DFT results

Sc-Mg-Ni-Ir compound ScMgNiIr (No. 216); r2SCAN; number of electrons in occupied 3d states per Sc atom 2.0; barycentre of the filled part of the Sc 3d band referenced to the Fermi energy -2.54 eV; number of electrons in occupied 3d states per Ni atom 8.9; barycentre of the filled part of the Ni 3d band referenced to the Fermi energy -1.86 eV; number of electrons in occupied 5d states per Ir atom 8.4; barycentre of the filled part of the Ir 5d band referenced to the Fermi energy -2.64 eV